Simulation summary

Q: What does GGA-PBEsol give for NiAuZn2Ge2 (R3m)?
A: The formation energy per atom is -0.14 eV atom⁻¹.

Q: What does GGA-PBEsol give for NbVO$_{4}$ (Pbcn)?
A: The formation energy per atom is -2.62 eV atom⁻¹.